PBE0 run on AlSc5N6 (P4/mmm, #123) (remark: doubtful: the step to a band edge, which was taken from another method's bands, may not hold here) finished: theoretical bandgap energy = 1.6 eV
HSE run on Si2GeO6 (C2, #5) finished: theoretical bandgap energy = 6.7 eV